First-principles data

| Compound | System | Functional | Remark | Distance from Hf to its nearest bonded O neighbour [Å] | Length of the longest hafnium–oxygen bond [Å] | d(Hf–Cl_ads) [Å] |
|---|---|---|---|---|---|---|
| hydroxylated m-HfO2(-111) slab with 2.3 singly coordinated and 2.3 bridge-bonded OH groups per nm² of surface | surface Hf atom (bonded to 6 O, and to Cl of the adsorbate; 1.5 Å below the adsorbate-free surface's top heavy atom) beside reacted HCl (split into Cl (on Hf) and H (on O)), 0.76 nm⁻² coverage | r2SCAN+rVV10 | other products may be lower | 2.08 | 2.25 | 2.48 |